First-principles data

DFT-r2SCAN gives Ga replacing Si near the interface of an amorphous SiO₂ layer on amorphous InGaZnO₄ (1.0 Å into the amorphous SiO2 from interface 2, at a site bonded to 4 O, Fermi level at the VBM of amorphous InGaZnO4, against α-Ga and Si) (remark: one site in one model; not checked against measurements) a formation energy for a defect charge of -1 of 4.96 eV.